{"formula": "PdNiGe(100) surface", "sg": "P4/nmm", "case": "3.6 Å film", "xc": "DFT-PBEsol", "mean nearest-neighbour (NN) spacing [Å]": 2.414, "separation of the film's two opposite outermost atomic planes [Å]": 2.010, "min. internuclear distance [Å]": 2.377}
{"formula": "ordered Sn₀.₂₅Ge₀.₇₅Se₀.₅Te₀.₅(010) surface", "sg": "Cm", "case": "6.2 Å film", "xc": "DFT-PBEsol", "mean nearest-neighbour (NN) spacing [Å]": 2.596, "separation of the film's two opposite outermost atomic planes [Å]": 4.238, "min. internuclear distance [Å]": 2.346}
{"formula": "LaCu₂InO₄(010) surface", "sg": "C2/m", "case": "9.1 Å film", "xc": "DFT-PBE", "mean nearest-neighbour (NN) spacing [Å]": 1.931, "separation of the film's two opposite outermost atomic planes [Å]": 7.343, "min. internuclear distance [Å]": 1.811}
{"formula": "Ta₂WSi₆(001) surface", "sg": "C222", "case": "13.1 Å film", "xc": "DFT-PBEsol", "mean nearest-neighbour (NN) spacing [Å]": 2.542, "separation of the film's two opposite outermost atomic planes [Å]": 10.99, "min. internuclear distance [Å]": 2.510}